DFT results

H_i in a-In-Zn-O (In:Zn = 1:2), model 4 (156 atoms/cell) | HSE06 + transition-state theory with r²SCAN prefactors (remark: a learned potential made the glass; the activation energy is too high, to judge by measurements) | log₁₀ D_q (cm² s⁻¹), q = +1, at 100 °C -16.6 | log₁₀ D_q (cm² s⁻¹), q = +1, at 200 °C -13.4 | log₁₀ D_q (cm² s⁻¹), q = +1, at 300 °C -11.3 | log₁₀ D_q (cm² s⁻¹), q = +1, at 400 °C -9.9